DFT results

Q: What does DFT-PBEsol give for Ti3N2 (No. 71)?
A: The density is 5.13 g/cm3 and the Fermi-level density of states is 0.47 per eV per atom.

Q: What does r²SCAN+rVV10 give for CsBr4Cl (Cmcm)?
A: The density is 3.75 g/cm3, the ΔE vs. competing phases is 24 meV atom⁻¹ and the E_coh is 2.13 eV per atom.

Q: What does PET-MAD, quasi-harmonic to first order, on a structure that the potential relaxed and DFT didn't give for ThAs (thorium monoarsenide) (No. 225)?
A: The thermal expansion coefficient along the c axis at 300 K from a machine-learned potential is 8.1 10⁻⁶/K.

Q: What does DFT (r2SCAN) give for AlPtP (No. 216)?
A: The net magnetization is 0.0 μB/atom.

Task: estimate the DFT (r2SCAN) result for BeSrSiO4 (No. 82).
Answer: net magnetization 0.0 μB/atom

Q: What does perturbation theory for the dielectric response (r²SCAN) give for AgRbTe (No. 129)?
A: The electronic dielectric constant used for the polaron calculation is 5.87.

Q: What does DFT (r2SCAN) give for Ba2LiNF2 (No. 71)?
A: The mean atomic volume is 21 Å3/atom.

Task: estimate the DFT (r2SCAN) result for Al2NiLi (No. 225).
Answer: density 4.00 g/cm3, ΔE vs. competing phases -17 meV atom⁻¹, E_coh 3.83 eV per atom and Fermi-level density of states 0.24 per eV per atom

Task: estimate the DFT (r2SCAN) result for TaSiSb (No. 129).
Answer: mean atomic volume 18 Å3/atom

Q: What does DFT (r2SCAN) give for Al5Pt3Si (No. 15)?
A: The mean atomic volume is 17 Å3/atom.

Q: What does r²SCAN, of the electrons alone, at long wavelengths give for Au2LiK3P2 (No. 12)?
A: The refractive index anisotropy (Δn) is 0.797 and the n is 2.574.

Task: estimate the DFT (LDA) result for Sn6PdCs2 (No. 189).
Answer: formation energy per atom -0.3 eV per atom